Simulation summary

DD-PBE0 on HSE06 geometries run on B1 MgO, substitutional vanadium impurity at the Mg site, charge +2, spin 1/2, about D4h symmetry, nucleus: V with 6 O at 1.90 to 1.99 Å, part of the defect and with the most spin finished: atomic spin population (Voronoi partitioning) = 0.970 electrons
HSE06 run on Hf1 O4 Zr1 (Pc), Al–Si defect pair (Al_{Zr}–Si_{Hf}), polar orthorhombic phase, Hf and Zr in alternate (001) planes, charge 0, spin 1/2, about C1 symmetry, nucleus: Si with 6 O at 1.74 to 1.86 Å, part of the defect, 1.79 Å from the atom with the most spin (remark: a lower, rearranged state exists) finished: atomic spin population (Voronoi partitioning) = -0.013 electrons, local s-channel spin population (PAW-sphere projection) = -0.004 electrons, p-projected spin magnetization within the atom's PAW sphere = -0.007 electrons, N_d↑ − N_d↓ in the atom's PAW sphere = -0.003 electrons
PBEsol on HSE06 geometries run on hexagonal La2O3 (P-3m1), Y–Y defect pair (Y_{La}–Y_{La}), charge -1, spin 1/2, about C1 symmetry, nucleus: La with 7 O at 2.31 to 2.74 Å, 3.97 Å from the atom with the most spin (remark: the defect's images may have set the spin's place) finished: atomic spin population (Voronoi partitioning) = 0.009 electrons
HSE06 run on beta-Si3N4 (P63/m), Si–Si defect pair (Si_{N}–Si_{N}), charge +1, spin 1/2, on the N site with 3 Si at a mean 1.73 Å and the N site with 3 Si at a mean 1.73 Å, about C3 symmetry, nucleus: Si with 4 Si at 2.20 to 2.43 Å, part of the defect, 2.43 Å from the atom with the most spin (remark: this charge is never the stable one) finished: atomic spin population (Voronoi partitioning) = 0.317 electrons, local s-channel spin population (PAW-sphere projection) = 0.009 electrons, p-projected spin magnetization within the atom's PAW sphere = 0.132 electrons, N_d↑ − N_d↓ in the atom's PAW sphere = 0.008 electrons
HSE06 run on m-HfO2, Sc–vacancy defect pair (Sc_{Hf}–V_{O}), charge 0, spin 1/2, on the O site with 3 Hf at a mean 2.08 Å, about C1 symmetry, nucleus: Hf with 6 O at 2.03 to 2.22 Å, with the most spin finished: atomic spin population (Voronoi partitioning) = 0.289 electrons, local s-channel spin population (PAW-sphere projection) = 0.005 electrons, p-projected spin magnetization within the atom's PAW sphere = 0.008 electrons, N_d↑ − N_d↓ in the atom's PAW sphere = 0.116 electrons
r2SCAN on HSE06 geometries run on C (Fd-3m), S–C defect pair (S_{C}–C_{i}), charge +1, spin 1/2, about C1 symmetry, nucleus: C with 3 C at 1.33 to 1.47 Å and 1 S at 1.73 Å, part of the defect, 1.33 Å from the atom with the most spin finished: atomic spin population (Voronoi partitioning) = -0.002 electrons
PBEsol on HSE06 geometries run on diamond cubic Si (Fd-3m), C–In defect pair (C_{Si}–In_{Si}), charge 0, spin 1/2, about Cs symmetry, nucleus: Si with 4 Si at 2.36 Å, 3.78 Å from the atom with the most spin, mean of 2 alike, the lower in isotropic coupling's size of 2 such (remark: the cell is far too small for this state) finished: atomic spin population (Voronoi partitioning) = 0.011 electrons
HSE06 run on Ge-I, Cd at a substitutional site (Cd_{Ge}), at the measured lattice, charge 0, spin 1, about C3v symmetry, nucleus: Ge with 4 Ge at 2.44 to 2.46 Å, 2.44 Å from the atom with the most spin, mean of 6 alike (remark: probably depends on the cell's size; sensitive to the k-mesh) finished: atomic spin population (Voronoi partitioning) = 0.035 electrons, p-projected spin magnetization within the atom's PAW sphere = 0.019 electrons, N_d↑ − N_d↓ in the atom's PAW sphere = 0.003 electrons